Q: What does ωB97X-D3(BJ) give for gaseous SbCl3(NHMe2)⁺ (doublet, in loosely held pieces, cation of: trichloro(dimethylamine)antimony)?
A: The smallest Sb–Cl separation is 2.331 Å and the distance between Sb and N is 3.981 Å.